MnRuAl (P4/nmm), on the lattice of MnFeAl; LDA; near-Fermi-level density of states (DOS, window half-width ≈ 0.2 eV): 0.883 states/eV per atom
In5Sb3Se3 (Pmm2); PET-OMat-S (machine-learned potential); lowest ω_opt(Γ) (< 0 if imaginary): 24.68 cm^-1
Hf2NbCN2 (I4/mmm); r²SCAN-L; E_form: -1.49 eV atom⁻¹
WSnMo2S8 (P-6m2); r²SCAN+D3(BJ); mass density: 5.475 g/cc; avg. NN distance r_NN: 2.446 Å; lattice parameter a: 3.271 Å; cell length c: 24.57 Å; average Sn-site bond length (6 nearest neighbors): 2.505 Å
LiNi (R-3m), lattice fixed to that of MgNi; GGA-PBEsol; net spin moment: 0.06 μB/atom
ordered Zn0.25Cd0.75Te (R3m); GGA-PBEsol; θ_D from elastic constants: 171.5 K
La3YLu2Sb3Bi3 (Cm); optB88-vdW (remark: doubtful: it includes the strain energy of another functional's geometry); E_form: -1.07 eV atom⁻¹
Ag3PSe4 (P-43m); r²SCAN; mass density: 5.509 g/cc; avg. NN distance r_NN: 2.398 Å; lattice parameter a: 5.868 Å; average P-site bond length (4 nearest neighbors): 2.243 Å